First-principles data

Formula; System; Theory; Remark; EA_vert [eV]
gaseous MnMe(CO)4; name: tetracarbonyl(methyl)manganese; B2GP-PLYP-D3(BJ)//ωB97X-D3(BJ); "not checked against measurements; this method's vertical and adiabatic electronic energies are in an impossible order, so at least one is poor"; 2.18